Calculated properties

When a copper atom occupying a silicon lattice site in zinc-blende SiGe (F-43m) (an ordered alloy, charge 0, spin 1/2, about Cs symmetry, nucleus: Cu with 4 Ge at 2.33 to 2.39 Å, part of the defect, 2.39 Å from the atom with the most spin) is calculated with r²SCAN on HSE06 geometries (remark: not checked against measurements; not the lowest state that a search found; not HSE06's ground state; probably depends on the cell's size; a mean over unlike nuclei or directions; sensitive to the k-mesh; rough, as it's sensitive to the k-mesh; the sign means little, as η is near 1), the e²Qq/h for ⁶³Cu is 34.8 MHz. We ran r²SCAN on HSE06 geometries on an interstitial copper atom in monoclinic HfO2 (P21/c) (charge 0, spin 1/2, about C1 symmetry, nucleus: Cu with 4 O at 1.95 to 2.37 Å and 4 Hf at 2.57 to 2.74 Å, part of the defect and with the most spin) (remark: not checked against measurements; this charge is never the stable one) and found that its e²Qq/h for ⁶³Cu is -39.5 MHz.